Calculated properties

Task: estimate the r2SCAN+rVV10 result for LiPaS3 (C2/m).
Answer: mean Bader basin volume (Li) 4.0 Å³, mean Bader basin volume (Pa) 18.5 Å³ and mean Bader basin volume (S) 32.7 Å³

Q: What does DFT-r2SCAN give for La3Rh2In4 (P-6)?
A: The states at the Fermi level per eV per atom of its element (La 5d) is 0.60, the states at the Fermi level per eV per atom of its element (La 4f) is 0.075, the states at the Fermi level per eV per atom of its element (Rh 4d) is 0.39, the states at the Fermi level per eV per atom of its element (In 5s) is 0.026 and the states at the Fermi level per eV per atom of its element (In 5p) is 0.49.

Q: What does DFT-r2SCAN give for orthorhombic Ba$_{2}$Pd$_{2}$Cu (#71)?
A: The formation energy is -0.42 eV/atom.

Q: What does DFT-r2SCAN give for rhombohedral V$_{2}$Co$_{3}$Ga$_{2}$ (#166)?
A: The colour CIELAB (L*) is 80, the colour CIELAB (a*) is -1, the colour CIELAB (b*) is -4 and the colour CIELAB (C*) is 4.